First-principles data

DFT (LDA) gives trigonal Se in P3221 (-3.6% biaxial strain in the (0001) plane) a lowest zone-center optical phonon frequency (negative if imaginary) of 133.7 cm^-1.